Calculated properties

4H-silicon carbide, vacancy-assisted diffusion of substitutional S on Si sites, path: the lowest for long-range travel within one plane, charge +1
functional: HSE
remark: a rival form or path lies close; not checked against measurements
migration volume (positive if pressure raises the barrier): 8.0 Å³

HfSiO4 (space group I41/amd), Ag migration by the interstitial mechanism, path: the lowest for long-range travel along one line, charge 0
functional: HSE
remark: a rival form or path lies close; not checked against measurements
migration volume (positive if pressure raises the barrier): -0.8 Å³